## orthorhombic Mg₂CdS₃(110) surface (#36)
r²SCAN results
ionisation energy: 6.7 eV

## orthorhombic LuHf₂O₄N(110) surface (#63)
r²SCAN results
ionisation energy: 5.3 eV

## orthorhombic Ca₂PN₃(010) surface (#64)
r²SCAN results
ionisation energy: 2.3 eV

## tetragonal Ca₄ScSn₃(211) surface (#140)
r²SCAN results
ionisation energy: 3.0 eV

## monoclinic PbCdBr₄(110) surface (#13)
r2SCAN+rVV10 results
ionisation energy: 6.9 eV

## Zn2Pt3O8 (P4332), (110) surface
r²SCAN results
ionisation energy: 6.3 eV

## rhombohedral CaSn₂N₂(0001) surface (#166)
r2SCAN+rVV10 results
ionisation energy: 5.7 eV

## hexagonal Ta₄Mo₃Te₁₄(0001) surface (#190)
r2SCAN+rVV10 results
ionisation energy: 5.2 eV